Formula	Space group	Method	Result
PtAuTeO6	C2/c	DFT (r2SCAN)	46 component of the elastic stiffness tensor in Voigt notation 6.3 GPa
Rb2PuBr2Cl4	C2/m	hybrid DFT (HSE06)	calculated bandgap energy 2.65 eV
HfZrAsP	P63mc	DFT (r2SCAN)	mean Bader charge on hafnium atoms 1.74 e; mean Bader charge on zirconium atoms 1.67 e; mean Bader charge on arsenic atoms -1.51 e; mean Bader charge on phosphorus atoms -1.91 e
KNa2AsO4	Pmn21	DFT (r2SCAN)	first-neighbor distance r(As–O) 1.69 Å; first-neighbor distance r(Na–O) 2.27 Å; first-neighbor distance r(K–O) 2.72 Å